First-principles data

Compound	Symmetry	Case	Method	Remark	Result
clean, 2×1-reconstructed (001) face of silicon	-	band of the Ge-H stretch of GeH bonded to three Si (one mode per cell) at the reacting site after the step SiH2Cl2(g) → SiHCl2* + H* (at neighbouring atoms of two dimers in one row (bare Ge and bare Ge)), 2.4 nm² cell	r2SCAN+rVV10	the product may have lower forms	harmonic vibrational wavenumber ν̃ 2070 cm^-1; ν$_{anh}$ (Morse estimate) 1991 cm^-1; harmonic wavenumber with deuterium substituted for hydrogen 1474 cm^-1
β-trisilicon tetranitride	P6$_{3}$/m	Si$_{N}$-B$_{Si}$ pair, charge +2, C1 symmetry, local vibrational mode: the highest of 2, mainly a stretch of N-B	PBEsol at r2SCAN's lattice	-	ω$_{harm}$ 1254 cm^-1
alpha-quartz SiO2	P3221	F on O's site next to Zr on Si's site, charge +1, C1 symmetry, local vibrational mode: the only one, mainly a stretch of Si-F, in a phonon gap	RPBE at r2SCAN's lattice	its lab check passed, but had no case like this	ω$_{harm}$ 902 cm^-1
(0001)-oriented α-Al$_{2}$O$_{3}$ with a hydroxylated surface (15.3 bridging OH sites/nm²)	-	band of the wag of SiH2 bonded to Cl and O (mixed with the scissor of SiH2 bonded to Cl and O; bend of OH bonded to two Al; one mode per cell) at the reacting site after the step O-H* + SiH2Cl2 → O-SiH2Cl* + HCl, 1.4 nm² cell	PBEsol	such values missed their lab check in r2SCAN+rVV10; the product may have lower forms	harmonic vibrational wavenumber ν̃ 877 cm^-1